First-principles data

DFT (PBE) gives rhombohedral BiGa$_{2}$O$_{6}$Y [R3] an alloy formation enthalpy from the R3c parent compounds BiGaO$_{3}$ and YGaO$_{3}$ of 12.66 meV atom⁻¹ and a hole effective mass (harmonic mean over directions) of 1.931 m_0.